Simulation summary

r2SCAN+rVV10+SOC predicts that HfV2C2 (R-3m) has a formation energy per atom of -0.7 eV atom⁻¹.

PBEsol gives Au<sub>2</sub>MgBa (R-3m) a formation energy per atom of -0.6 eV atom⁻¹.

SG4 predicts that BiPbZnSb (Cc) has a formation energy per atom of 0.2 eV atom⁻¹.

PBEsol gives Zn<sub>2</sub>Cd<sub>2</sub>Se<sub>3</sub>Te (C2) a formation energy per atom of -0.5 eV atom⁻¹.

PET-OMat-S (machine-learned potential) predicts that SnCdMgSe<sub>2</sub>S (Cm) has a formation energy per atom of -0.7 eV atom⁻¹.

PET-OMat-S+D3(BJ) (machine-learned potential) predicts that SnLi<sub>2</sub>K<sub>2</sub>Te<sub>4</sub> (C222) has a formation energy per atom of -0.8 eV atom⁻¹.

AM05 predicts that LaSbAs (P-6m2) has a formation energy per atom of -0.7 eV atom⁻¹.

LDA gives SnCuRhHf (F-43m) a formation energy per atom of -0.5 eV atom⁻¹.

r2SCAN+rVV10 gives PbCd3Se4 (Cm) a formation energy per atom of -0.6 eV atom⁻¹.

MACE-MPA-0 (machine-learned potential) gives CuRhZr<sub>4</sub> (Cmmm) a formation energy per atom of -0.4 eV atom⁻¹.

r2SCAN+SOC predicts that In<sub>4</sub>SrBa<sub>3</sub>N<sub>4</sub> (I4mm) has a formation energy per atom of -0.5 eV atom⁻¹.

HSE06 predicts that TaTiMo2 (C2/m) has a formation energy per atom of -0.1 eV atom⁻¹.

PBEsol gives Fe4AsP3Te4 (P1) a formation energy per atom of -0.4 eV atom⁻¹.

r2SCAN-L gives ZnNi<sub>2</sub>Y (R-3m) a formation energy per atom of -0.4 eV atom⁻¹.

LDA gives In<sub>2</sub>AgCuS<sub>4</sub> (I-4) a formation energy per atom of -0.5 eV atom⁻¹.

r2SCAN predicts that In3Ga5Sb8 (R3m) has a formation energy per atom of -0.2 eV atom⁻¹.

PBEsol gives In<sub>3</sub>ZnPTe<sub>2</sub>Se<sub>2</sub> (P1) a formation energy per atom of -0.4 eV atom⁻¹.

AM05 gives Ti<sub>3</sub>Sb (Pm-3n) a formation energy per atom of -0.5 eV atom⁻¹.

r2SCAN gives Ba6Co2NiGe3 (Cm) (remark: doubtful) a formation energy per atom of -0.3 eV atom⁻¹.

PBEsol gives GaAuNi<sub>2</sub> (Cmmm) a formation energy per atom of -0.2 eV atom⁻¹.

HSE06 predicts that ZnBa<sub>2</sub>Si (R3m) has a formation energy per atom of -0.3 eV atom⁻¹.

HSE06 predicts that HgNa<sub>2</sub>SiS<sub>2</sub>Se<sub>2</sub> (Fmm2) has a formation energy per atom of -0.8 eV atom⁻¹.

r2SCAN predicts that CuRuTi<sub>4</sub> (P4/mmm) has a formation energy per atom of -0.3 eV atom⁻¹.

TM gives La<sub>2</sub>OTe<sub>2</sub> (Ibam) a formation energy per atom of -2.4 eV atom⁻¹.

optB88-vdW gives CdAg<sub>2</sub>Se<sub>4</sub> (I4<sub>1</sub>/a) (remark: doubtful: it includes the strain energy of another functional's geometry) a formation energy per atom of -0.1 eV atom⁻¹.

MACE-MPA-0 (machine-learned potential) predicts that GaRuSc (Cmcm) has a formation energy per atom of -0.6 eV atom⁻¹.

r2SCAN+SOC gives Cu<sub>3</sub>Mg<sub>2</sub>Ca (P4/mmm) a formation energy per atom of 0.0 eV atom⁻¹.

vdW-DF3-opt1 predicts that PbSr<sub>2</sub>Se<sub>3</sub> (P-3m1) has a formation energy per atom of -1.7 eV atom⁻¹.

PBEsol+D3 gives ZnAgAsO<sub>4</sub> (I-4) (remark: doubtful: it includes the strain energy of another functional's geometry) a formation energy per atom of -1.1 eV atom⁻¹.

PET-OMat-S (machine-learned potential) gives MgHgZn2S4 (R3m) a formation energy per atom of -0.8 eV atom⁻¹.

LDA predicts that CaAgSb (P63mc) has a formation energy per atom of -0.8 eV atom⁻¹.

r2SCAN predicts that PdV (Pmma) has a formation energy per atom of -0.2 eV atom⁻¹.